Simulation summary

compound & case & method & N 2p contribution to the hole orbital after ionisation without geometry relaxation [%] & H 1s contribution to the hole orbital after ionisation without geometry relaxation [%] & Sc 3d contribution to the hole orbital after ionisation without geometry relaxation [%] & Cl 3p contribution to the hole orbital after ionisation without geometry relaxation [%] & √⟨r²⟩ of the orbital emptied upon vertical ionization [angstrom] \\
\hline
gaseous ScCl2(NEt2) & name: dichloro(diethylamido)scandium & ωB97M-V//ωB97X-D3(BJ) & 67 & 17 & 5 & 4 & 1.6 \\